Calculations on Ruddlesden-Popper Sr5Ti4O13 ((001) film at +1% biaxial strain, space group Cmc21, the ideal Ruddlesden-Popper cell's axes a ≤ b) with PBEsol (remark: not checked against measurements; functionals disagree on how polar it is; its symmetry isn't settled) yield an average polar shift of Ti in the a direction of 0.060 Å, a mean Ti polar displacement ⟨ub⟩ of 0.060 Å and a polar displacement parallel to c averaged over titanium sites of 0.000 Å. With a collision-limit estimate on PBE0-D3(BJ), we obtain for the gas-phase reaction ZrBr → Zr + Br (remark: not checked against measurements; spin-orbit coupling is treated only roughly; a ground state's spin is unsure) a log₁₀ of the upper-bound high-pressure-limit rate coefficient in s⁻¹ at 200 °C of -32.3, a log₁₀ of the upper-bound high-pressure-limit rate coefficient in s⁻¹ at 300 °C of -24.1 and a log₁₀ of the upper-bound high-pressure-limit rate coefficient in s⁻¹ at 400 °C of -18.4. Calculations on a freestanding 0.67-nm-thick (110)-oriented thin film of tungsten (Im-3m, #229) (3 atomic layers, with 7 Cl atoms/nm² adsorbed in an ordered layer on the top face, 300 K, current along [001]) with r²SCAN (remark: not checked against measurements; the adsorbed atoms are so close that they probably repel and overlap) yield a ballistic conductance per unit width for a Fermi level shift of -0.2 eV of 7.84 G₀/nm, a ballistic conductance per unit width for a Fermi level shift of -0.1 eV of 7.87 G₀/nm, a ballistic conductance per unit width for a Fermi level shift of +0.1 eV of 8.21 G₀/nm and a ballistic conductance per unit width for a Fermi level shift of +0.2 eV of 7.90 G₀/nm. With ωB97X-D3(BJ), we obtain for gaseous C2F5Br⁻ (doublet, anion of: bromopentafluoroethane) a maximum Hirshfeld net spin (α − β) at any one fluorine centre of 0.06, a lowest Hirshfeld spin population on a single C atom of 0.05, a maximum Hirshfeld net spin (α − β) at any one carbon centre of 0.51 and an unpaired spin population on bromine from Hirshfeld analysis of 0.30.